DFT results

| crystal | symmetry | case | functional | remark | result | experiment |
|---|---|---|---|---|---|---|
| HfS2 | P63/mmc | sheet, 2 layers | DFT-LDA | - | cleavage energy E_cl 0.19 J m-2 | - |
| SnSTe | P3m1, #156 | 2D sheet, 1 layer | DFT-LDA | doubtful | work function 5.03 eV | - |
| BiSbSeTe2 | R3m, #160 | 2D sheet, 2 layers | PET-OMAD-S+D3(BJ) (machine-learned potential) | - | cleavage energy E_cl 0.71 J m-2 | - |
| orthorhombic osmium diboride(100) slab | Pmmn, #59 | 5.8 Å film | PET-OMAD-S (machine-learned potential) | - | surface formation energy 2.68 J m-2 | - |
| LiYAlSi2 | Imm2 | (100) surface, 8.1 Å film | PET-OMat-S (machine-learned potential) | - | surface formation energy 0.94 J m-2 | - |
| cubic strontium fluoride(110) slab | Fm-3m, #225 | 16.3 Å film | DFT (PBEsol) | - | valence band maximum below the vacuum level 6.52 eV | SrF2 (Fm-3m): ionisation energy 10.96 eV (printed as work function, Fermi energy plus half the gap) |
| laurite (ruthenium disulfide) | - | Vac(S)⁰, 24-atom cell, Ru-rich | DFT-LDA | doubtful: it includes the strain energy of another functional's geometry | E_f 3.34 eV | - |
| GaAlO3(11-20) slab | R3m, #160 | 6.2 Å film | MACE-MPA-0 (machine-learned potential) | - | surface formation energy 1.23 J m-2 | - |
| KLaRuO4 | I4mm, #107 | N(O) (next to 1 Ru), under +3% of biaxial strain in the (001) plane, 5% N | DFT (PBEsol) | - | lattice parameter a 3.970 Å; lattice constant c 12.29 Å; average nearest-neighbor distance at the doped site 1.734 Å; volumetric strain based on volume per atom 0.169 % | - |
| In3AlGaAs5(010) slab | Cm, #8 | 6.3 Å film | PET-OMat-S+D3(BJ) (machine-learned potential) | - | surface formation energy 0.75 J m-2 | - |
| In2AlGaAs3Sb | Pmm2, #25 | - | PET-MAD-S 1.6 (machine-learned potential) | - | longitudinal sound speed in the polycrystalline material 4.321 km s⁻¹; polycrystalline shear wave velocity 2.408 km s⁻¹; elastic-constant Debye temperature T_D 266.1 K | - |
| BiTaN2S | P-6m2, #187 | Pb(Bi), 25% Pb | AM05 | - | density of states N(E) averaged over approximately E_F ± 0.4 eV 0.259 states/eV per atom | - |